formula, system, theory, remark, result
near-interfacial H_i defect in an a-HfO₂/a-SiO₂ stack, "within amorphous SiO₂, 0.5 Å off interface 2, attached to 1 O in charge state q = +1, to 1 Si in charge state q = -1", DFT-HSE06, "one site in one model; the H stays a proton, with its electrons on the stack's own atoms", "net spin magnetic moment in charge state 0 1 μB; minimum bond length at the H atom (H–O bond), charge state 0 0.988 angstrom; IAO-based partial atomic charge on H at total charge 0 0.39 e; highest Hirshfeld atomic spin density, on Hf, q = 0 0.37 μB"
an O vacancy near the interface of amorphous Al2O3 on amorphous InGaZnO4, "5.1 Å into the amorphous InGaZnO4 from interface 2, at a site bonded to 2 In + 2 Zn", DFT-HSE06, one site in one model, "net spin magnetic moment in charge state 0 0.00 μB; d_min(Zn-In) across the vacancy, q = 0 2.68 angstrom"
SiO2 on Si(001) (model 4), "Si dangling bond (backed by three Si, a model of the Pb1 centre) near the interface, 0.8 Å into the Si from interface 2", DFT-HSE06, one site in one model, "net spin magnetic moment in charge state -1 0.00 μB; closest-neighbor bond length of the Si atom, to another Si, charge state -1 2.389 angstrom; IAO-based partial atomic charge on Si at total charge -1 -0.37 e"
interstitial H near the interface of SiO2 on the polar faces of 4H-SiC, "7.0 Å into the 4H-SiC from interface 2, the C face, (000-1), of 4H-SiC against SiO2, bonded to 1 C + 1 Si at charge +1, bonded to 4 Si at charge -1", DFT-HSE06, one site in one model, "net spin magnetic moment in charge state -1 0.00 μB; minimum bond length at the H atom (H–Si bond), charge state -1 1.788 angstrom; IAO-based partial atomic charge on H at total charge -1 -0.31 e"
Ga vacancy with added 3 H near the interface of amorphous SiO2 on amorphous InGaZnO4 (model 2), "2.4 Å deep in a-InGaZnO₄, measured from interface 1", DFT-HSE06, one site in one model, "net spin magnetic moment in charge state +1 1 μB; highest Hirshfeld atomic spin density, on O, q = +1 0.65 μB"
Ti adatom on free-standing monolayer InSe, -, DFT-HSE06, "such sites, shapes and spins missed their lab check", "μ_spin, net, at charge +2 2 μB; minimum Ti–Se distance for defect charge +2 2.60 angstrom; z(Ti) − z(outer atomic plane), charge state q = +2 1.26 angstrom; Bader charge on Ti (q = +2) 1.36 e; μ_spin, net, at charge +1 1 μB; minimum Ti–Se distance for defect charge +1 2.47 angstrom"
two adjacent Se vacancies on the same face of suspended single-layer 1T-ZrSe₂, -, DFT-HSE06, "the spin is unsure; a carrier spreads over the cell; such sites, shapes and spins missed their lab check", "μ_spin, net, at charge +2 2 μB; μ_spin, net, at charge +1 3 μB"
V_O + N near the interface of a-Al₂O₃ on bixbyite In₂O₃(001), "0.1 Å deep in a-Al₂O₃, measured from interface 1", DFT-HSE06, one site in one model, "net spin magnetic moment in charge state 0 1 μB; minimum bond length at the N atom (N–Al bond), charge state 0 1.846 angstrom; IAO-based partial atomic charge on N at total charge 0 -0.80 e; highest Hirshfeld atomic spin density, on N, q = 0 0.61 μB"
single S vacancy in suspended monolayer 2H-WS₂ subjected to 4% equibiaxial tension, -, DFT-HSE06, "such sites, shapes and spins missed their lab check", "μ_spin, net, at charge 0 0.0 μB; μ_spin, net, at charge -1 1 μB"
near-interfacial H_i defect in an a-HfO₂/a-In₃GaZn₂O₈ stack, "within amorphous In₃GaZn₂O₈, 6.3 Å off interface 1, attached to 1 O in charge state q = +1, to 2 In in charge state q = -1", DFT-HSE06, one site in one model, "net spin magnetic moment in charge state 0 1 μB; minimum bond length at the H atom (H–Zn bond), charge state 0 1.92 angstrom; IAO-based partial atomic charge on H at total charge 0 -0.04 e; highest Hirshfeld atomic spin density, on H, q = 0 0.47 μB"
substrate-free 1L black phosphorus (phosphorene) with one adsorbed Bi atom, -, DFT-HSE06, "such sites, shapes and spins missed their lab check", "μ_spin, net, at charge +1 0.0 μB; minimum Bi–P distance for defect charge +1 2.62 angstrom; z(Bi) − z(outer atomic plane), charge state q = +1 1.86 angstrom; Bader charge on Bi (q = +1) 0.46 e; μ_spin, net, at charge 0 1 μB; minimum Bi–P distance for defect charge 0 2.53 angstrom"
S_Se in free-standing monolayer penta-PdSe₂, -, DFT-HSE06, "such sites, shapes and spins missed their lab check", "μ_spin, net, at charge 0 0.0 μB; minimum S–Se distance for defect charge 0 2.24 angstrom; Bader charge on S (q = 0) -0.34 e; μ_spin, net, at charge -1 1 μB; minimum S–Pd distance for defect charge -1 2.30 angstrom; Bader charge on S (q = -1) -0.40 e"
O-deficient site (V_O) with added H close to the a-HfO₂/a-In₂O₃ interface, "5.4 Å deep in a-HfO₂, measured from interface 1", DFT-HSE06, one site in one model, "net spin magnetic moment in charge state +1 0.00 μB; minimum bond length at the H atom (H–Hf bond), charge state +1 2.02 angstrom; IAO-based partial atomic charge on H at total charge +1 -0.34 e"
interstitial H near the interface of HfO2/SiO2 on Si0.5Ge0.5(001) strained to Si, "0.3 Å into the Si0.5Ge0.5 from interface 1, the upper (001) face of Si0.5Ge0.5 against SiO2, bonded to 1 Ge + 1 Si at charge +1, bonded to 1 Si at charge -1", DFT-HSE06, one site in one model, "net spin magnetic moment in charge state 0 1 μB; minimum bond length at the H atom (H–Si bond), charge state 0 1.481 angstrom; IAO-based partial atomic charge on H at total charge 0 -0.15 e; highest Hirshfeld atomic spin density, on Ge, q = 0 0.43 μB"
Si vacancy defect near the (001) Si/Si₄O₅N₂ interface, "depth 5.0 Å in Si (interface 2), site coordinated by 4 Si", DFT-HSE06, one site in one model, "net spin magnetic moment in charge state +1 1 μB; nearest Si–Si spacing across the vacancy for q = +1 2.58 angstrom; highest Hirshfeld atomic spin density, on Si, q = +1 0.43 μB"
"near-interface V_O, SiO₂ on the polar faces of GaN", "GaN(0001̄)/a-SiO₂, N face, interface 2, 5.9 Å into a-SiO₂, site coordinated by 2 Si", DFT-HSE06, one site in one model, net spin magnetic moment in charge state +2 0.00 μB; nearest Si–Si spacing across the vacancy for q = +2 5.32 angstrom
Si dangling bond (backed by three N) with added H near the interface of SiO2 on Si3N4 (model 2), "2.4 Å deep in a-Si₃N₄, measured from interface 2", DFT-HSE06, one site in one model, net spin magnetic moment in charge state 0 0.00 μB
atomic silicon (one atom) on a freestanding monolayer h-BN nanosheet with a single N-site vacancy, "through-sheet diffusion saddle point, relaxed defect differs above and below, one side chosen as upper", HSE06-D3(BJ) on r²SCAN+rVV10 geometries, -, total m_spin 1 μB; calculated HOMO–LUMO gap at the Γ point in a periodic sheet of 71 atoms 1.79 eV
Ga on Se's site in free-standing monolayer 2H-WSe2, -, DFT-HSE06, "the spin is unsure; such sites, shapes and spins missed their lab check", "μ_spin, net, at charge 0 1 μB"
an adatom of Cl on free-standing monolayer h-BN, -, DFT-HSE06, "such sites, shapes and spins missed their lab check", "μ_spin, net, at charge +1 0.0 μB; minimum Cl–N distance for defect charge +1 1.78 angstrom; Bader charge on Cl (q = +1) 0.10 e; μ_spin, net, at charge 0 1 μB; minimum Cl–N distance for defect charge 0 2.54 angstrom; Bader charge on Cl (q = 0) -0.27 e"
V_O near the a-Al₂O₃/a-InGa₃Zn₂O₈ interface, "5.0 Å deep in the a-InGa₃Zn₂O₈ layer measured from interface 2, bonded to 2 Ga and 2 Zn", DFT-HSE06, one site in one model, net spin magnetic moment in charge state +2 0.00 μB; nearest Ga–Ga spacing across the vacancy for q = +2 3.26 angstrom
an O vacancy near the interface of amorphous Al2O3 on amorphous InGaZn4O7, "4.1 Å into the amorphous Al2O3 from interface 1, at a site bonded to 3 Al", DFT-HSE06, one site in one model; the defect moves or rebonds away from this site, net spin magnetic moment in charge state +2 0.00 μB; nearest Al–Al spacing across the vacancy for q = +2 2.67 angstrom
O vacancy with added 2 F near the interface of Al2O3 on Al0.25Ga0.75N(0001), depth 1.1 Å in a-Al₂O₃ from interface 2 with the N face (0001̄) of Al₀.₂₅Ga₀.₇₅N, DFT-HSE06, one site in one model, net spin magnetic moment in charge state 0 0.00 μB
In dangling bond (backed by two As and one O) with added F near the interface of HfO2 on In-terminated InAs(001), "distance into InAs from interface 1: 0.2 Å (upper cation-terminated (001) face of InAs, HfO₂ overlayer)", DFT-HSE06, one site in one model; the passivant also bonds to other atoms, "net spin magnetic moment in charge state 0 0.00 μB; minimum bond length at the F atom (F–In bond), charge state 0 2.178 angstrom; IAO-based partial atomic charge on F at total charge 0 -0.56 e"
Si dangling bond (backed by two Ge and one O) with added F near the interface of HfO2/SiO2 on Si0.75Ge0.25(001) strained to Si, "0.4 Å into the Si₀.₇₅Ge₀.₂₅ from interface 4, lower (001) face of Si₀.₇₅Ge₀.₂₅ against SiO₂", DFT-HSE06, one site in one model, "net spin magnetic moment in charge state 0 0.00 μB; minimum bond length at the F atom (F–Si bond), charge state 0 1.595 angstrom; IAO-based partial atomic charge on F at total charge 0 -0.54 e"
V_O near the a-HfO₂/a-InGa₃Zn₂O₈ interface, "d = 3.4 Å from interface 1 into a-HfO₂, local coordination 4 × Hf", DFT-HSE06, one site in one model, net spin magnetic moment in charge state +2 0.00 μB; nearest Hf–Hf spacing across the vacancy for q = +2 3.61 angstrom
Ga dangling bond (backed by three N) with Si in place of the Ga near the interface of SiO2 on the polar faces of Al0.25Ga0.75N, "0.6 Å deep in Al₀.₂₅Ga₀.₇₅N, measured from interface 1, its cation face (0001) adjoining SiO₂", DFT-HSE06, one site in one model, "net spin magnetic moment in charge state +1 1 μB; minimum bond length at the Si atom (Si–N bond), charge state +1 1.777 angstrom; IAO-based partial atomic charge on Si at total charge +1 1.12 e; highest Hirshfeld atomic spin density, on Si, q = +1 0.58 μB"
near-interfacial H_i defect in an a-HfO₂/a-InGaZn₄O₇ stack, "amorphous HfO₂ layer, 1.8 Å away from interface 1, bonded to 1 oxygen when the charge is +1, and to 1 gallium and 1 zinc when it is -1", DFT-HSE06, one site in one model; its depth differs with its charge, "net spin magnetic moment in charge state -1 0.00 μB; minimum bond length at the H atom (H–Zn bond), charge state -1 1.647 angstrom; IAO-based partial atomic charge on H at total charge -1 -0.39 e"
interstitial H near the interface of h-BN on monolayer MoS2, "3.6 Å into the h-BN from interface 2, bonded to 1 N at charge +1, bonded to 2 B at charge -1", HSE06+D3(BJ), one site in one model, "net spin magnetic moment in charge state +1 0.00 μB; minimum bond length at the H atom (H–N bond), charge state +1 1.036 angstrom; IAO-based partial atomic charge on H at total charge +1 0.36 e"
Br on Se's site in free-standing monolayer GaSe, -, DFT-HSE06, "such sites, shapes and spins missed their lab check", "μ_spin, net, at charge +1 0.0 μB; minimum Br–Ga distance for defect charge +1 2.65 angstrom; Bader charge on Br (q = +1) -0.55 e; μ_spin, net, at charge 0 1 μB; minimum Br–Ga distance for defect charge 0 2.52 angstrom; Bader charge on Br (q = 0) -0.55 e"
additional K atom dissolved in a-SiC:H (42% H), "charge state +1, averaged over the lowest-energy site in each cell", DFT-r2SCAN, the glass is a bond-switching model, N↑ − N↓ 0 μB
O-site C in free-standing SnO single layer, -, DFT-HSE06, "such sites, shapes and spins missed their lab check", "μ_spin, net, at charge -2 0.0 μB; minimum C–Sn distance for defect charge -2 2.15 angstrom; Bader charge on C (q = -2) -1.69 e"